V_Si near the interface of SiO2 on the polar faces of 4H-SiC, in 4H-SiC, 6.4 Å from C-face SiO2/4H-SiC(000-1) interface 2, site coordinated by 4 C
functional: HISS
remark: one site in one model; the same calculation in HSE06 missed its lab check
-1/-2 trap level above the valence band edge of 4H-SiC: 2.80 eV
-2/-3 trap level above the valence band edge of 4H-SiC: 3.14 eV
-3/-4 trap level above the valence band edge of 4H-SiC: 3.63 eV